First-principles data

With HSE06, we obtain for a (001) film of Au2Al (about 11 Å thick, with Zn for the outermost Au) a calculated band-gap energy of 0.00 eV.

With HSE03, we obtain for Mg2CdN2(1 1 0) in I4/mmm (4.4 Å slab) a calculated band-gap energy of 1.26 eV.